R-3m Ti8C5(01-12) on Fm-3m Xe(100)
functional: r2SCAN+rVV10
shortest nearest-neighbor distance across the interface: 3.22 Å
interface dipole: 1.09 eV

R-3m MoB2(01-12) on Pm-3m BaSnO3(100)
functional: r2SCAN+rVV10 with HSE06 band edges
remark: this method failed a lab check: a barrier's change between two metals on one substrate
n-type barrier height: -0.195 eV
p-type barrier height: 2.78 eV

YF3(010)/cubic C(110)
functional: r2SCAN+rVV10
ideal work of separation: 0.325 J/m²
shortest nearest-neighbor distance across the interface: 2.68 Å
interface dipole: 0.0427 eV

ordered Mg0.75Cd0.125Zn0.125O (space group P4/mmm), (112) slab
functional: r2SCAN meta-GGA
surface energy γ: 2.16 J/m²

TaNiB (space group P-62m), (11-20) slab, non-spin-polarized
functional: r2SCAN meta-GGA
surface energy γ: 3.40 J/m²

HgTh6Te5 (space group P4/mmm)
functional: r2SCAN+rVV10
formation energy: -1.08 eV/atom

Au(111)–GaS monolayer interface
functional: r2SCAN+rVV10
unrelaxed work of adhesion: 0.465 J/m²
interface distance d: 2.96 Å
contact work function: 5.18 eV
vacuum level with the sheet relative to that without it: -0.776 eV

YNi2Si2 (space group I4/mmm)
functional: r2SCAN meta-GGA
formation energy: -0.87 eV/atom